Formula & Symmetry & System & Theory & Shortest Sn–Sn distance [Å] & Shortest Sn–Ta distance [Å] & Shortest Ta–Ta distance [Å] \\
\hline
Ta & Im-3m & Sn randomly substituted for Ta, defect-to-lattice-site ratio 6.0:100 & PBEsol & 3.08 & 2.82 & 2.72 \\